Simulation summary

A (010) slab of Sc12Cu5Sn (space group Immm) was studied in RPBE, where its DFT-RPBE adsorption energy E_ads of H equals -1.13 eV.
Within RPBE, La3Bi2Te (space group Immm) is found to have a DFT-RPBE adsorption energy E_ads of H of 0.33 eV, an E_ads of OH (RPBE) of -1.14 eV and a difference in adsorption energy (H minus OH) calculated with the RPBE functional of 1.47 eV.
Within RPBE, a (131) slab of DyNiGe2 (space group Cmcm) is found to have a DFT-RPBE adsorption energy E_ads of H of -0.04 eV, a DFT-RPBE adsorption energy E_ads of S of -1.44 eV and a DFT-RPBE ΔΔE_ads(H − S) of 1.40 eV.
Within RPBE, a (011) slab of OsPt3Si4 (space group Pm) is found to have a DFT-RPBE adsorption energy E_ads of H of -0.741 eV, an E_ads of CO (RPBE) of -1.32 eV and a difference in adsorption energy (H minus CO) calculated with the RPBE functional of 0.58 eV.
A (001) slab of Hf2SiAs2Te (space group P-4m2) (slab: large) was studied in RPBE, where its DFT-RPBE adsorption energy E_ads of H equals -0.07 eV, its E_ads of CO (RPBE) equals -0.48 eV and its difference in adsorption energy (H minus CO) calculated with the RPBE functional equals 0.41 eV.
A (112) slab of ZrIn3 (space group I4/mmm) was studied in RPBE, where its DFT-RPBE adsorption energy E_ads of H equals -0.07 eV, its E_ads of OH (RPBE) equals -1.211 eV and its difference in adsorption energy (H minus OH) calculated with the RPBE functional equals 1.14 eV.
Within RPBE, a (111) slab of CrB-type ZrSi is found to have a DFT-RPBE adsorption energy E_ads of H of -0.20 eV, a DFT-RPBE adsorption energy E_ads of Cl of -1.39 eV and a DFT-RPBE ΔΔE_ads(H − Cl) of 1.20 eV.
The (201) surface of LaPd2Ge (space group Pnma) was studied in RPBE, where its DFT-RPBE adsorption energy E_ads of H equals -0.38 eV.
Within RPBE, the (10-11) surface of Ti13Co8Al9 (space group R3m) is found to have a DFT-RPBE adsorption energy E_ads of H of -0.863 eV.
A (10-11) slab of LaSi2 (space group P6/mmm) was studied in RPBE, where its DFT-RPBE adsorption energy E_ads of H equals 0.05 eV.
Within RPBE, a (001) slab of MgMnGe (space group P4/nmm) is found to have a DFT-RPBE adsorption energy E_ads of H of 0.36 eV, a DFT-RPBE adsorption energy E_ads of N of 0.81 eV and a DFT-RPBE ΔΔE_ads(H − N) of -0.44 eV.
A (101) slab of ErMnSi (space group Pnma) was studied in RPBE, where its DFT-RPBE adsorption energy E_ads of H equals -0.92 eV, its E_ads of OH (RPBE) equals -2.12 eV and its difference in adsorption energy (H minus OH) calculated with the RPBE functional equals 1.20 eV.
Within RPBE, a (10-1) slab of Fe2TiO5 (space group C2/c) is found to have a DFT-RPBE adsorption energy E_ads of H of -0.57 eV.
The (10-110) surface of Bi2Sb2S3 (space group R-3m) was studied in RPBE, where its DFT-RPBE adsorption energy E_ads of H equals 0.13 eV.
A (010) slab of Pr5Eu (space group Cmmm) was studied in RPBE, where its DFT-RPBE adsorption energy E_ads of H equals -0.65 eV.
Within RPBE, a (10-10) slab of BaAg5 (space group P6/mmm) (remark: relaxed again to a volume 9% larger than its try's) is found to have a DFT-RPBE adsorption energy E_ads of H of -0.229 eV, an E_ads of CO (RPBE) of -0.34 eV and a difference in adsorption energy (H minus CO) calculated with the RPBE functional of 0.11 eV.
A (012) slab of Co3Ni5 (space group P2/m) was studied in RPBE, where its DFT-RPBE adsorption energy E_ads of H equals -0.40 eV.
A (100) slab of ordered Mg0.25Zn0.75Te (space group P-43m) was studied in RPBE (remark: relaxed again to a volume 9% larger than its try's), where its DFT-RPBE adsorption energy E_ads of H equals 1.41 eV.
The (110) surface of Co3Ga (space group Fm-3m) (slab: large) was studied in RPBE, where its DFT-RPBE adsorption energy E_ads of H equals -0.50 eV, its DFT-RPBE adsorption energy E_ads of Cl equals -1.10 eV and its DFT-RPBE ΔΔE_ads(H − Cl) equals 0.60 eV.
A (20-1) slab of Ga2Ti7O6 (space group C2/m) was studied in RPBE, where its DFT-RPBE adsorption energy E_ads of H equals -0.64 eV.
The (0001) surface of Mn5Ge3 (space group P63/mcm) was studied in RPBE, where its DFT-RPBE adsorption energy E_ads of H equals -0.57 eV, its E_ads of OH (RPBE) equals -0.76 eV and its difference in adsorption energy (H minus OH) calculated with the RPBE functional equals 0.19 eV.
A (0001) slab of BiSb2 (space group P-3m1) was studied in RPBE, where its DFT-RPBE adsorption energy E_ads of H equals 0.91 eV.
A (010) slab of CrB-type ThIr was studied in RPBE, where its DFT-RPBE adsorption energy E_ads of H equals -0.25 eV, its DFT-RPBE adsorption energy E_ads of S equals -1.40 eV and its DFT-RPBE ΔΔE_ads(H − S) equals 1.15 eV.